First-principles data

Q: What does DFT-r2SCAN give for Sn diffusion along the Rh(111)/Ti-terminated TiN(111) coincidence interface (matched at 16:13 surface cells, rotated by 13.9°, TiN strained by -0.4% and -0.4%) (remark: this method missed its lab check; an idealized interface)?
A: The excess energy of Sn on a substitutional site over the most favorable Sn configuration there is 0.00 eV.

Task: estimate the DFT-r2SCAN result for Sn diffusion along the Σ11 symmetric tilt grain boundary of fcc Rh with boundary plane (113) and tilt axis [1-10] (remark: this method missed its lab check).
Answer: excess energy of Sn on a substitutional site over the most favorable Sn configuration there 0.00 eV and E(Sn_Rh + V_Rh pair) − E(most stable Sn state there) 1.01 eV